DFT results

formula & space group & case & functional & theoretical Eg [eV] & expt. \\
\hline
In3WO3F3 & R3 & - & r²SCAN & 1.8 & - \\
SnTlCaNa & F4̄3m, No. 216 & - & HSE06 & 0.4 & - \\
Ru₅Ti₄Si & P4/mmm, No. 123 & - & HSE06 & 0.0 & - \\
Ag₅ScY₄ & P4/mmm, No. 123 & - & HSEsol & 0.0 & - \\
HfBaSe₃(001) surface & Cmcm, No. 63 & 5.2 Å thick & HSE06 & 2.0 & - \\
NaRbSe(100) surface & P4/nmm, No. 129 & 7.2 Å thick & HSE06 & 2.3 & - \\
InGaP2 & Cm & - & r²SCAN & 1.3 & InGaP2 (phase not stated): band gap = 1.83 eV (p-type) \\
AgPd₂Ca₂(100) surface & Immm, No. 71 & 8.9 Å thick & HSE12s+SOC & 0.0 & - \\
NbMoWPt2Si6 & Cm & - & HSE12s & 0.0 & - \\
W₂Mo₄SrS₈ & P1̄, No. 2 & - & r²SCAN & 0.0 & - \\
Fe4Pd4Ni5 & - & (100) film, about 9 Å thick (on the ordered crystal's own axes), with Mn for the outermost Fe & HSE06 & 0.0 & - \\
CuCd₂P₂O₈(001) surface & P1̄, No. 2 & 19.5 Å thick & HISS & 5.0 & - \\
TlSbF6 & C2/m & - & PBEsol & 4.2 & - \\
MgBe2Hg9S6Te6 & Cm & - & r²SCAN+D3(BJ) & 0.0 & - \\
Al₃V₂ & - & (100) slab, thickness ≈ 9 Å, indexed as {310} in the underlying cubic cell, In substituted for the outermost Al & HSE06 & 0.0 & - \\
In₃ScLi₄Te₈ & C2/m, No. 12 & - & HSE06 & 0.5 & - \\